the Σ59 (553)[1-10] symmetric tilt grain boundary in rock-salt TaC was studied in PBEsol with spin–orbit coupling + Landauer transport (remark: the same calculation in r2SCAN missed its lab check on pure metals' clean boundaries), where its specific resistance equals 1.23 fΩ m², its mean electron reflection probability equals 58.0 % and its Landauer conductance per area equals 0.4720 ×10¹⁵ S/m².
the (110)/(110) interface of body-centered cubic molybdenum and Os₂Al₃-type Ru₂Al₃ (sequence from the lowest layer up, 13:3 near-coincidence of surface cells, strains within 2.3%, 1° rotation between one crystal's close-packed rows and the next's) was studied in r2SCAN + Landauer transport (remark: this method missed its lab check on sharp joins of pure metals; an idealized interface), where its specific resistance equals 2.55 fΩ m², its mean electron reflection probability (incident from the lower Mo) equals 77.7 %, its mean electron reflection probability (incident from the upper Ru2Al3) equals 51.7 % and its Landauer conductance per area equals 0.2534 ×10¹⁵ S/m².
Within LAK + Landauer transport, the Σ5 (670)/(9-20)[001] asymmetric tilt grain boundary in fcc Cu (remark: the same calculation in r2SCAN missed its lab check) is found to have a specific resistance of 0.201 fΩ m², a mean electron reflection probability (incident from the (670) grain) of 20.1 %, a mean electron reflection probability (incident from the (9-20) grain) of 17.4 % and a Landauer conductance per area of 0.9338 ×10¹⁵ S/m².
the Σ55 (9-52)[11-2] symmetric tilt grain boundary in fcc Al was studied in LAK + Landauer transport (remark: the same calculation in r2SCAN missed its lab check), where its specific resistance equals 0.350 fΩ m², its mean electron reflection probability equals 32.6 % and its Landauer conductance per area equals 0.9308 ×10¹⁵ S/m².